Computed values

Compound & Case & Method & Remark & Result \\
\hline
substitutional Zr at the Ni site 0.2 Å below the Al/Ni-terminated NiAl(110) surface & - & r2SCAN+rVV10 on rescaled rev-vdW-DF2 geometries & the same calculation in rev-vdW-DF2 missed its lab check on pure metals & substitution energy (Zr taken from solid Zr, Ni returned to ferromagnetic solid Ni) 0.94 eV; segregation energy (from the like site 4.2 Å deep, negative if this site is favored) -1.86 eV \\
Ru in place of one Si atom 2.1 Å below the Ru/Si-terminated CsCl-type RuSi(110) surface & - & BEEF-vdW on rescaled rev-vdW-DF2 geometries & the same calculation in rev-vdW-DF2 missed its lab check on pure metals & substitution energy (Ru taken from solid Ru, Si returned to solid Si) 2.51 eV; segregation energy (from the like site 4.2 Å deep, negative if this site is favored) -0.32 eV \\
Ge in place of one Ru atom 4.2 Å below the Al/Ru-terminated RuAl(110) surface & - & r2SCAN+rVV10 on rescaled rev-vdW-DF2 geometries & the same calculation in rev-vdW-DF2 missed its lab check on pure metals; the slab may have a lower magnetic state & substitution energy (Ge taken from solid Ge, Ru returned to solid Ru) 0.96 eV \\
Ta in place of one Mo atom 5.0 Å below the Si-terminated tetragonal MoSi2(112) surface & - & RPBE on rescaled rev-vdW-DF2 geometries & the same calculation in rev-vdW-DF2 missed its lab check on pure metals & substitution energy (Ta taken from solid Ta, Mo returned to solid Mo) 0.55 eV \\
single Pt-for-Co substitution 0.1 Å under the mixed Co–Si termination of CoSi(100) & - & RPBE on rescaled rev-vdW-DF2 geometries & the same calculation in rev-vdW-DF2 missed its lab check on pure metals; the clean slab may be magnetic & substitution energy (Pt taken from solid Pt, Co returned to ferromagnetic solid Co) -0.78 eV \\
substitutional W atom in the top layer of Pd(111) & - & r2SCAN+rVV10 on rescaled rev-vdW-DF2 geometries & the same calculation in rev-vdW-DF2 missed its lab check on pure metals & substitution energy (W taken from solid W, Pd returned to solid Pd) -0.44 eV; segregation energy (from the like site 4.5 Å deep, negative if this site is favored) 0.93 eV \\
substitutional Ni at the Mo site 4.1 Å below the Si-terminated Mo$_3$Si(110) surface & - & BEEF-vdW on rescaled rev-vdW-DF2 geometries & the same calculation in rev-vdW-DF2 missed its lab check on pure metals & substitution energy (Ni taken from ferromagnetic solid Ni, Mo returned to solid Mo) 1.12 eV \\
substitutional O impurity at a lattice site 1.5 Å beneath the (100) surface of W & optimized geometry has O off its nominal site & BEEF-vdW on rescaled rev-vdW-DF2 geometries & the same calculation in rev-vdW-DF2 missed its lab check on pure metals; metastable, as a structure with a displaced host atom lies over 1 eV lower & substitution energy (O taken from gaseous H2O minus H2, W returned to solid W) 0.98 eV; segregation energy (from the like site 4.6 Å deep, negative if this site is favored) -2.70 eV \\
substitutional Sn at the Ti site 1.0 Å below the Si-terminated C54-TiSi$_2$(111) surface & indexed with a < b < c, Sn off-site after relaxation & rev-vdW-DF2 & this method missed its lab check on pure metals; the clean surface is partly reconstructed & substitution energy (Sn taken from solid α-Sn, Ti returned to solid Ti) 1.96 eV; segregation energy (from the like site 4.7 Å deep, negative if this site is favored) -2.62 eV \\
substitutional O impurity at a lattice site 4.1 Å beneath the (111) surface of Cu & optimized geometry has O off its nominal site & rev-vdW-DF2 & this method missed its lab check on pure metals & substitution energy (O taken from gaseous H2O minus H2, Cu returned to solid Cu) 2.54 eV \\
Ga in place of one Si atom 1.5 Å below the Si-terminated IrSi(011) surface & axes b < a < c & r2SCAN+rVV10 on rescaled rev-vdW-DF2 geometries & the same calculation in rev-vdW-DF2 missed its lab check on pure metals & substitution energy (Ga taken from gaseous GaH3 minus 3/2 H2, Si returned to solid Si) -0.61 eV; segregation energy (from the like site 4.5 Å deep, negative if this site is favored) 0.00 eV \\
substitutional Ni on one Al site 4.0 Å below the Al-terminated Al$_3$Ti(110) surface & optimized geometry has Ni off its nominal site & BEEF-vdW on rescaled rev-vdW-DF2 geometries & the same calculation in rev-vdW-DF2 missed its lab check on pure metals & substitution energy (Ni taken from ferromagnetic solid Ni, Al returned to solid Al) 0.95 eV \\